{"formula": "La₂TaN₃O (100)", "sg": "Immm, orthorhombic", "case": "t_film = 5.9 Å", "xc": "r²SCAN+rVV10", "ionization potential [eV]": 2.9}
{"formula": "ditungsten trinitride", "sg": "P6₃/mmc, hexagonal", "xc": "vdW-DF-C09", "density of states N(E) averaged over approximately EF ± 0.4 eV [states/eV per atom]": 0.400}
{"formula": "Ti₅V₃C₂N₂", "sg": "Cm, monoclinic", "xc": "HSE", "density of states N(E) averaged over approximately EF ± 0.4 eV [states/eV per atom]": 0.401}
{"formula": "ZrW₂CrMo₂N₆", "sg": "P312, trigonal", "xc": "sX-LDA", "calculated band gap Eg [eV]": 0.0}
{"formula": "KNa₂PO₃S", "sg": "Cm, monoclinic", "case": "S-site Se, 1 in every 4 substituted", "xc": "DD-r²SCANH", "calculated largest Eg near the Fermi energy [eV]": 6.997, "calculated energy separation between the highest filled and lowest empty states [eV]": 6.997}
{"formula": "Ga₂PbBr₆", "sg": "R3, rhombohedral", "case": "Ga-site Ge (site 1 of 2), 1 in every 8 substituted", "xc": "r²SCAN+D3(BJ)", "total spin magnetic moment of the cell [μB]": 1, "maximum spin magnetic moment on a single atom [μB]": 0.256}
{"formula": "Cs₂NaTiCl₆", "case": "(110)-cut slab, about 11 Å thick, with bromine in place of the outermost chlorine", "xc": "r²SCAN", "maximum spin magnetic moment on a single atom [μB]": 0.887}
{"formula": "AlPS₃Se", "sg": "P1, triclinic", "case": "S-site Cl (site 2 of 3), 1 in every 18 substituted", "xc": "MGGAC", "total spin magnetic moment of the cell [μB]": 1.012, "maximum spin magnetic moment on a single atom [μB]": 0.275}
{"formula": "Ti₂Ru₃Sb₂", "sg": "R3m, rhombohedral", "case": "Sb-site Pb (11-fold site), 1 in every 14 substituted", "xc": "r²SCAN", "lattice parameter a [Å]": 4.382, "cell parameter along the c axis [Å]": 21.28, "mean distance between the dopant and its 11 nearest neighbours [Å]": 2.926, "volumetric strain based on volume per atom [%]": 0.373}
{"formula": "chalcopyrite silver aluminium diselenide", "case": "Ag-site Cd, 1 in every 10 substituted", "xc": "optB86b-vdW", "calculated largest Eg near the Fermi energy [eV]": 1.035, "calculated energy separation between the highest filled and lowest empty states [eV]": 0.000, "experiment": "undoped AgAlSe2 (chalcopyrite, I-42d): band gap 2.55 eV"}
{"formula": "Zn₂PAt (110)", "sg": "I4̄2d, tetragonal", "case": "t_film = 6.3 Å", "xc": "mBEEF", "calculated direct band gap [eV]": 2.506}
{"formula": "Ba₃Pd₃Cu", "case": "(001)-cut slab, thickness: approx. 15 Å, indexing: ordered cell, substitution: Rh for outermost Pd", "xc": "GGA-PBEsol", "workfunction [eV]": 2.6}